BaMn<sub>2</sub>Bi<sub>2</sub> (I4/mmm) was studied in r2SCAN+rVV10 and HSE06, where its high-frequency dielectric constant equals 13.1, its ionic dielectric constant equals 9.69, its n equals 3.61, its optical anisotropy Δn equals 0.207, its normal-incidence reflectance below the band gap equals 0.321 and its high-frequency polarizability α<sub>∞</sub> equals 28.0 Å³ per formula unit.
Within HSE06 hybrid DFT, BaAu2F12 (P-4m2) is found to have a high-frequency dielectric constant of 2.37, a n of 1.54, an optical anisotropy Δn of 0.012, a normal-incidence reflectance below the band gap of 0.045 and a high-frequency polarizability α<sub>∞</sub> of 18.8 Å³ per formula unit.
Within HSE06 hybrid DFT, thallium bismuth disulfide (R-3m) is found to have a high-frequency dielectric constant of 12.3, a n of 3.51, an optical anisotropy Δn of 0.100, a normal-incidence reflectance below the band gap of 0.310 and a high-frequency polarizability α<sub>∞</sub> of 20.2 Å³ per formula unit.
Within HSE06 hybrid DFT, potassium tetrafluorocobaltate(II) (C2/m) is found to have a high-frequency dielectric constant of 2.07, a n of 1.44, an optical anisotropy Δn of 0.010, a normal-incidence reflectance below the band gap of 0.033 and a high-frequency polarizability α<sub>∞</sub> of 6.78 Å³ per formula unit.
Within HSE06 hybrid DFT, alpha-lanthanum disulphide is found to have a high-frequency dielectric constant of 7.02, a n of 2.65, an optical anisotropy Δn of 0.215, a normal-incidence reflectance below the band gap of 0.204 and a high-frequency polarizability α<sub>∞</sub> of 11.2 Å³ per formula unit.
Na8TiAs4 (Fd-3m) was studied in HSE06 hybrid DFT, where its high-frequency dielectric constant equals 5.73, its n equals 2.39, its optical anisotropy Δn equals 0.000, its normal-incidence reflectance below the band gap equals 0.169 and its high-frequency polarizability α<sub>∞</sub> equals 47.1 Å³ per formula unit.
Sr<sub>4</sub>Bi<sub>6</sub>O<sub>19</sub> (I23) was studied in HSE06 hybrid DFT, where its high-frequency dielectric constant equals 4.13, its n equals 2.03, its optical anisotropy Δn equals 0.000, its normal-incidence reflectance below the band gap equals 0.116 and its high-frequency polarizability α<sub>∞</sub> equals 55.9 Å³ per formula unit.
BaAl<sub>2</sub>Se<sub>2</sub>S<sub>2</sub> (Cccm) was studied in r2SCAN and r2SCAN+rVV10, where its high-frequency dielectric constant equals 4.44, its ionic dielectric constant equals 3.38, its n equals 2.11, its optical anisotropy Δn equals 0.132, its normal-incidence reflectance below the band gap equals 0.127 and its high-frequency polarizability α<sub>∞</sub> equals 24.1 Å³ per formula unit.
Within r2SCAN and r2SCAN+rVV10, Bi<sub>2</sub>O<sub>2</sub>(TeO<sub>3</sub>) (Aem2) is found to have a high-frequency dielectric constant of 5.16, an ionic dielectric constant of 26.2, a n of 2.27, an optical anisotropy Δn of 0.065, a normal-incidence reflectance below the band gap of 0.151 and a high-frequency polarizability α<sub>∞</sub> of 18.1 Å³ per formula unit. When Bi2O2(TeO3) (Aem2) is measured, the refractive index is 2.46 (smirnite, at 589 nm, greatest principal value).
Within HSE06 hybrid DFT, Cu3Fe(PO4)4 (Pm) is found to have a high-frequency dielectric constant of 4.56, a n of 2.14, an optical anisotropy Δn of 0.709, a normal-incidence reflectance below the band gap of 0.131 and a high-frequency polarizability α<sub>∞</sub> of 38.5 Å³ per formula unit.
titanium(III) oxybromide (Pmmn) was studied in HSE06 hybrid DFT, where its high-frequency dielectric constant equals 4.10, its n equals 2.02, its optical anisotropy Δn equals 0.162, its normal-incidence reflectance below the band gap equals 0.115 and its high-frequency polarizability α<sub>∞</sub> equals 6.86 Å³ per formula unit.
chalcopyrite Ga<sub>2</sub>AsP was studied in r2SCAN meta-GGA, where its high-frequency dielectric constant equals 10.3, its ionic dielectric constant equals 2.01, its n equals 3.21, its optical anisotropy Δn equals 0.003, its normal-incidence reflectance below the band gap equals 0.276 and its high-frequency polarizability α<sub>∞</sub> equals 15.5 Å³ per formula unit.
Within r2SCAN and r2SCAN+rVV10, BaB<sub>2</sub>S<sub>4</sub> (R-3c) is found to have a high-frequency dielectric constant of 4.17, an ionic dielectric constant of 3.76, a n of 2.04, an optical anisotropy Δn of 0.401, a normal-incidence reflectance below the band gap of 0.117 and a high-frequency polarizability α<sub>∞</sub> of 20.6 Å³ per formula unit.
Within HSE06 hybrid DFT, Zn2GaTaN4 (Pmn21) is found to have a high-frequency dielectric constant of 5.61, a n of 2.37, an optical anisotropy Δn of 0.088, a normal-incidence reflectance below the band gap of 0.165 and a high-frequency polarizability α<sub>∞</sub> of 14.1 Å³ per formula unit.
AgBi5S8 (F-43m) was studied in HSE06 hybrid DFT, where its high-frequency dielectric constant equals 8.99, its n equals 3.00, its optical anisotropy Δn equals 0.000, its normal-incidence reflectance below the band gap equals 0.250 and its high-frequency polarizability α<sub>∞</sub> equals 67.0 Å³ per formula unit.
KPO<sub>2</sub>NH (R-3) was studied in r2SCAN meta-GGA, where its high-frequency dielectric constant equals 2.46, its ionic dielectric constant equals 3.24, its n equals 1.57, its optical anisotropy Δn equals 0.019, its normal-incidence reflectance below the band gap equals 0.049 and its high-frequency polarizability α<sub>∞</sub> equals 6.11 Å³ per formula unit.
zirconium selenite (P-3m1) was studied in r2SCAN and r2SCAN+rVV10 (remark: has imaginary modes), where its high-frequency dielectric constant equals 3.68, its n equals 1.92, its optical anisotropy Δn equals 0.274, its normal-incidence reflectance below the band gap equals 0.099, its high-frequency polarizability α<sub>∞</sub> equals 15.8 Å³ per formula unit and its highest polar LO phonon frequency equals 972 cm-1.
Within r2SCAN+U, La<sub>2</sub>ZnNiO<sub>6</sub> (C2/m) is found to have a high-frequency dielectric constant of 8.05, an ionic dielectric constant of 17.4, a n of 2.84, an optical anisotropy Δn of 0.065, a normal-incidence reflectance below the band gap of 0.229 and a high-frequency polarizability α<sub>∞</sub> of 19.3 Å³ per formula unit.
Within HSE06 hybrid DFT, BT4 (Pmmn) is found to have a high-frequency dielectric constant of 4.75, a n of 2.18, an optical anisotropy Δn of 0.064, a normal-incidence reflectance below the band gap of 0.138 and a high-frequency polarizability α<sub>∞</sub> of 23.1 Å³ per formula unit. As measured, it has a refractive index of 2.41 (orthorhombic, at 589 nm, middle principal value).
Within HSE06 hybrid DFT, orthorhombic ThTl3F7 (Cmcm) is found to have a high-frequency dielectric constant of 3.28, a n of 1.81, an optical anisotropy Δn of 0.050, a normal-incidence reflectance below the band gap of 0.083 and a high-frequency polarizability α<sub>∞</sub> of 20.2 Å³ per formula unit.
Within HSE06 hybrid DFT, AgZnRhF6 (P-31c) is found to have a high-frequency dielectric constant of 2.61, a n of 1.62, an optical anisotropy Δn of 0.066, a normal-incidence reflectance below the band gap of 0.056 and a high-frequency polarizability α<sub>∞</sub> of 10.6 Å³ per formula unit.
Bi<sub>2</sub>MnPdO<sub>6</sub> (R3) was studied in r2SCAN+U and HSE06, where its high-frequency dielectric constant equals 10.7, its ionic dielectric constant equals 30.2, its n equals 3.27, its optical anisotropy Δn equals 0.108, its normal-incidence reflectance below the band gap equals 0.282 and its high-frequency polarizability α<sub>∞</sub> equals 23.5 Å³ per formula unit.
Within r2SCAN+U and HSE06, ScCr(BO<sub>3</sub>)<sub>2</sub> (R-3) is found to have a high-frequency dielectric constant of 3.70, an ionic dielectric constant of 6.64, a n of 1.92, an optical anisotropy Δn of 0.093, a normal-incidence reflectance below the band gap of 0.100 and a high-frequency polarizability α<sub>∞</sub> of 10.6 Å³ per formula unit.
LaSnF<sub>7</sub> (P2<sub>1</sub>/c) was studied in HSE06 hybrid DFT, where its high-frequency dielectric constant equals 2.11, its n equals 1.45, its optical anisotropy Δn equals 0.006, its normal-incidence reflectance below the band gap equals 0.034 and its high-frequency polarizability α<sub>∞</sub> equals 9.53 Å³ per formula unit.